Calculated properties

Crystal & Symmetry & Case & Method & Remark & Result & measured \\
\hline
aluminium antimonide (AlSb) & - & point defect Mo_Al, 1 in 16 & r2SCAN+D3(BJ)-ATM & - & computed largest gap near E_F 0.655 eV; computed HOMO-LUMO energy gap ΔE_HL 0.000 eV & undoped AlSb (zincblende, F-43m): band gap 1.58 eV (300 K) \\
Ti2Te3 & R-3 & point defect V_Ti (q = 0) (8-fold site), 30-atom cell, Te-rich & r2SCAN+SOC & doubtful: it includes the strain energy of another functional's geometry & energy of formation -0.97 eV & - \\
Yb2AgAuIn4 & Amm2 & - & PBEsol & doubtful: two programs disagree under PBEsol & enthalpy of formation -0.47 eV atom⁻¹ & - \\
(010) Cd3S2Te surface & Imm2 & 6.4 Å film & SevenNet-l3i5 (machine-learned potential) & - & surface energy σ 0.34 J m-2 & - \\
In3Ga2As3Sb2 & Imm2 & (100) surface, 4.3 Å film & HISS & - & E_vac − E_CBM 3.82 eV & - \\
Sn7GaAg2Au2 & Cm & close pair & PBEsol & - & shortest Ga–Ga distance 3.274 Å & - \\
CrLiBr4 & - & point defect Cr_Li (q = 0) in a sheet, 36-atom cell & r2SCAN & - & total spin magnetic moment of the cell 23 μ_B; highest spin moment of any atom 3.687 μ_B & - \\
AgNaF2 & P6_3/mmc & - & N12 & - & median energy of optical excitations 9.111 eV & - \\